{"compound": "film of cubic GaP(110) on cubic BAs(110)", "method": "r²SCAN+rVV10", "interface separation energy [J m-2]": 1.37, "shortest interatomic distance across the interface [Å]": 1.97, "interfacial dipole energy [eV]": -0.40}
{"compound": "Tl(0001)/CaWO₄(112) (scheelite structure) interface", "method": "r²SCAN+rVV10", "interface spacing [Å]": 2.05}
{"compound": "tetragonal BaHfN₂(001)/cubic InSb(100) stack", "method": "r²SCAN+rVV10 with HSE06 band edges", "valence band offset of BaHfN₂ with respect to InSb [eV]": -0.85, "conduction band offset of BaHfN₂ with respect to InSb [eV]": 1.20}
{"compound": "I-42d CuPN2(101) on Im-3 IrAs3(100)", "method": "r²SCAN+rVV10", "interface separation energy [J m-2]": 1.80, "shortest interatomic distance across the interface [Å]": 2.32, "interfacial dipole energy [eV]": -0.51}